According to DFT (r2SCAN), orthorhombic Zn2CaO3 (#62) has a heat of formation of -2.0 eV per atom.

According to DFT (r2SCAN), Ag2O3 (Fdd2) has a heat of formation of -0.1 eV per atom. In the lab, it shows a formation enthalpy of 33.9 kJ/mol (298 K).

At the r²SCAN+U level, triclinic NiCu2TeO5 (#2) shows a computed band-gap energy of 0.4 eV.

At the r²SCAN+U level, CaFeRuO4 (P21/c) shows a max. atomic moment of 3.91 μB and a FM stabilisation energy against the most favourable competing order of -23 meV per magnetic atom.

According to r²SCAN+rVV10, monoclinic ScLaC2 (#14) has a mass density of 5.00 g/cm3, a decomposition energy (negative if stable) of 112 meV atom⁻¹, a cohesive energy (E_coh) of 6.32 eV per atom and a DOS(EF) of 0.13 per eV per atom.

At the DFT (r2SCAN) level, monoclinic CoBaTe3 (#14) shows a cell volume per atom of 31 Å3/atom.

According to r²SCAN+U, monoclinic Ti3GaO6 (#5) has a net magnetic moment μ of 0.0 μB/atom.

According to DFT (r2SCAN), monoclinic Nb2Sr3As4 (#12) (remark: the magnetic order is undecided) has a max. atomic moment of 0.24 μB, a Js of 0.00 T, a magnitude of the spin polarization at the Fermi level of 0.00 % and a FM stabilisation energy against the most favourable competing order of -1 meV per magnetic atom.